Relaxed structures from a DFT study of perovskite BaTiO3 with 2 N for O and 1 O vacancy in 8 formula units; lowest arrangement found, stress-free

They can include metastable forms, forms that only their symmetry keeps from distorting, and reference structures, such as a clean host or a free molecule. Many lattices were held, and may come from another functional. Learned potentials proposed many of the starting structures, and made any amorphous part.

A crystal, started in the perovskite structure (Ba8Ti8N2O21), loosely relaxed in PBEsol with the lattice free:
{"group": "Cm", "cell": {"a": 11.182, "b": 11.18, "c": 8.213, "beta": 90.06}, "sites": [["Ba", "2a", 0.003, 0, 0.0044], ["Ba", "2a", 0.0066, 0, 0.5065], ["Ba", "2a", 0.491, 0, 0.5056], ["Ba", "2a", 0.4957, 0, 0.0059], ["Ba", "4b", 0.2486, 0.2421, 0.506], ["Ba", "4b", 0.2492, 0.2463, 0.0052], ["N", "2a", 0.2493, 0.5, 0.5004], ["N", "2a", 0.2503, 0, 0.9944], ["O", "2a", 0.2506, 0, 0.4823], ["O", "4b", 0.1228, 0.1269, 0.7454], ["O", "4b", 0.1251, 0.1257, 0.2463], ["O", "4b", 0.1271, 0.3773, 0.7607], ["O", "4b", 0.1286, 0.3771, 0.237], ["O", "4b", 0.3725, 0.3773, 0.7607], ["O", "4b", 0.3741, 0.3773, 0.2373], ["O", "4b", 0.3768, 0.1271, 0.7455], ["O", "4b", 0.3779, 0.1272, 0.2465], ["O", "4b", 0.4999, 0.2504, 0.4864], ["O", "4b", 0.5, 0.2502, 0.9919], ["Ti", "2a", 0.2449, 0, 0.2527], ["Ti", "2a", 0.2481, 0.5, 0.28], ["Ti", "2a", 0.2488, 0.5, 0.7213], ["Ti", "2a", 0.2494, 0, 0.7739], ["Ti", "4b", 0.4965, 0.2496, 0.2628], ["Ti", "4b", 0.499, 0.2501, 0.7702]]}

A crystal, started in the perovskite structure (8 Ba, 2 N, 21 O and 8 Ti atoms), loosely relaxed in PBEsol with the lattice free:
39
Lattice="8.1614 0.0023 0.0052 0.0024 7.9218 0.0011 0.0052 0.0011 7.9296" pbc="T T T"
Ba 8.128 3.998 0.03
O 2.077 5.947 0.028
O 6.151 5.956 0.026
Ba 8.133 7.881 0.029
Ba 4.031 3.97 0.057
Ba 4.032 7.91 0.054
Ti 6.063 1.945 1.943
Ti 1.937 5.941 1.942
Ti 6.027 5.915 1.938
O 6.15 0.005 1.999
N 0.051 1.991 1.986
Ti 1.862 1.981 1.977
O 4.207 1.996 1.992
O 2.074 4 1.997
O 6.15 4.012 2
O 0.072 5.949 1.989
O 4.165 5.951 1.991
O 2.076 7.899 1.997
Ba 4.045 3.968 3.895
Ba 8.124 3.998 3.921
Ba 4.046 7.916 3.899
Ba 8.13 7.883 3.923
O 2.169 1.99 4.033
O 2.08 5.948 3.994
O 6.15 5.957 4.012
O 6.014 1.996 4.054
N 0.004 1.979 5.942
Ti 1.818 1.972 5.94
Ti 6.35 1.974 5.933
Ti 1.962 5.928 5.903
Ti 5.955 5.933 5.913
O 2.165 0.036 5.957
O 6.036 0.039 5.977
O 2.165 3.947 5.958
O 6.04 3.952 5.978
O 0.128 5.945 5.958
O 4.145 5.948 5.962
O 2.17 1.991 7.877
O 6.03 1.995 7.9

A crystal, started in the perovskite structure (8 Ba, 2 N, 21 O and 8 Ti atoms), loosely relaxed in PBEsol with the lattice free:
39
Lattice="7.9219 0.0009 0.0008 0.0009 8.1851 0.0008 0.0008 0.0008 7.9045" pbc="T T T"
Ba 0.061 4.074 0.013
Ba 3.964 4.071 0.009
Ba 0.092 8.148 0.039
Ba 3.927 8.16 0.04
Ti 1.972 2.018 1.925
Ti 5.947 2.169 1.945
O 2.028 0.117 1.966
O 0.036 2.016 1.965
O 4.056 2.015 1.965
O 5.985 4.001 1.96
N 2.025 4.114 1.964
Ti 2.013 5.936 1.958
O 0.02 6.121 1.96
O 4.029 6.122 1.961
Ti 5.971 6.208 1.951
O 5.985 8.062 1.958
Ba 0.06 4.069 3.898
Ba 3.967 4.066 3.904
Ba 0.092 8.149 3.866
Ba 3.928 8.161 3.868
O 2.031 2.07 3.974
O 6.003 2.104 3.978
O 5.985 6.001 3.974
O 2.022 6.171 3.97
O 2.017 0.109 5.916
Ti 5.96 1.79 5.903
Ti 1.983 1.952 5.884
O 0.023 2.147 5.921
O 4.059 2.152 5.922
O 2.02 4.156 5.916
O 0.008 6.047 5.914
Ti 2.004 5.982 5.909
O 4.041 6.047 5.914
Ti 5.967 6.356 5.905
N 5.976 8.165 5.91
O 2.032 2.071 7.885
O 6.003 2.103 7.861
O 5.985 6.003 7.855
O 2.023 6.172 7.859

A crystal, started in the perovskite structure (8 Ba, 2 N, 21 O and 8 Ti atoms), relaxed in PBEsol with the lattice free:
39
Lattice="8.0183 -0.011 -0.001 -0.0109 8.0785 0.0016 -0.0011 0.0017 7.9139" pbc="T T T"
Ba 3.928 4.029 0.011
O 6.046 6.138 0.028
O 4.178 1.805 1.982
N 8.008 1.873 1.982
Ti 1.811 2.049 1.986
Ti 6.013 2.21 1.989
O 2.003 3.984 1.979
N 5.995 4.042 1.985
Ti 5.96 5.835 1.988
O -0.001 6.146 1.979
O 4.085 6.15 1.978
Ti 1.917 6.152 2.01
O 2.006 8 1.98
O 2.021 6.02 3.945
O 6.046 6.142 3.93
Ba 0.016 0.031 4.025
Ba 3.952 0.033 3.978
O 6.043 1.911 3.972
O 2.041 1.982 3.986
Ba 3.927 4.031 3.962
Ba -0.001 4.061 3.996
O 0.061 2.003 5.94
O 4.053 2.002 5.94
Ti 1.936 2.109 5.943
Ti 5.929 2.101 5.945
O 2.02 3.984 5.937
O 6.027 3.963 5.94
O 0.055 6.024 5.937
O 4.062 6.01 5.935
Ti 5.917 6.17 5.947
O 2.017 7.994 5.938
O 6.01 8.005 5.941
Ti 1.921 6.12 5.968
Ba 0.016 0.033 7.865
Ba 3.95 0.035 7.907
O 6.043 1.912 7.906
O 2.04 1.983 7.891
Ba -0.001 4.062 7.894
O 2.021 6.02 7.904

A crystal, started in the perovskite structure (8 Ba, 2 N, 21 O and 8 Ti atoms), relaxed in r2SCAN+rVV10 with the lattice free:
39
Lattice="8.0544 -0.0123 -0.0017 -0.0123 8.1158 0.0024 -0.0018 0.0024 7.9411" pbc="T T T"
Ba 3.943 4.044 0.012
O 6.07 6.161 0.027
O 4.211 1.822 1.988
N 8.046 1.888 1.988
Ti 1.806 2.06 1.994
Ti 6.042 2.229 1.998
O 2.006 4 1.985
N 6.022 4.063 1.992
Ti 5.982 5.853 1.995
O 0.002 6.171 1.985
Ti 1.92 6.181 2.027
O 4.107 6.172 1.984
O 2.014 8.029 1.986
O 6.07 6.166 3.942
Ba 0.012 0.027 4.039
Ba 3.974 0.032 3.988
O 6.071 1.928 3.987
O 2.048 1.99 4
Ba 3.942 4.046 3.975
Ba 0 4.083 4.014
O 2.027 6.05 3.951
O 0.067 2.014 5.961
O 4.079 2.011 5.96
Ti 1.937 2.121 5.963
Ti 5.949 2.116 5.967
O 2.027 3.996 5.956
O 6.05 3.977 5.96
O 4.083 6.041 5.954
O 0.061 6.055 5.957
Ti 1.926 6.155 5.999
Ti 5.935 6.199 5.968
O 2.024 8.024 5.958
O 6.034 8.033 5.961
Ba 0.011 0.029 7.894
Ba 3.972 0.034 7.938
O 6.071 1.929 7.929
O 2.047 1.991 7.915
Ba -0.001 4.083 7.918
O 2.028 6.05 7.923

A crystal, started in the perovskite structure (8 Ba, 2 N, 21 O and 8 Ti atoms), relaxed in LDA with the lattice free:
39
Lattice="7.9105 -0.006 0.0001 -0.006 7.9825 0.0004 0.0001 0.0005 7.865" pbc="T T T"
Ba 3.892 3.981 0.005
O 5.95 6.069 0.029
O 4.09 1.8 1.971
N 7.9 1.85 1.971
Ti 1.814 2.013 1.972
Ti 5.936 2.178 1.973
O 1.982 3.961 1.97
N 5.924 3.999 1.972
Ti 5.907 5.777 1.973
Ti 1.936 6.061 1.979
O 4.006 6.077 1.97
O 7.894 6.074 1.97
O 1.984 7.918 1.971
O 5.952 1.893 3.945
Ba 3.892 3.982 3.941
O 1.99 5.956 3.936
O 5.95 6.071 3.912
Ba 0.024 0.019 3.993
Ba 3.905 0.031 3.957
O 2.008 1.97 3.963
Ba 0.013 4.007 3.969
O 0.039 1.98 5.904
O 3.984 1.979 5.904
Ti 1.935 2.065 5.905
Ti 5.879 2.061 5.906
O 5.943 3.933 5.904
O 1.992 3.951 5.903
O 3.99 5.942 5.903
O 0.036 5.952 5.903
Ti 1.923 6.031 5.911
Ti 5.863 6.082 5.906
O 1.992 7.919 5.903
O 5.933 7.925 5.904
Ba 0.024 0.019 7.817
O 2.008 1.97 7.844
Ba 0.013 4.007 7.841
Ba 3.905 0.031 7.853
O 5.952 1.893 7.862
O 1.991 5.956 7.864
